{"compound": "(10-10) surface of α-quartz SiO2 bearing 7.6 vicinal silanols per nm²", "system": "band of the antisymmetric C-H stretch of CH3 bonded to Si (6 modes per cell) at the reacting site after the step O-H* + SiMe3(NMe2) → O-SiMe3* + HNMe2, 1.3 nm² per periodic cell", "method": "r²SCAN+rVV10", "remark": "the product may have lower forms", "avg. bond length (stretching bonds) [Å]": 1.093, "Cartesian interatomic force constant along the bond [eV/Å²]": 30.3}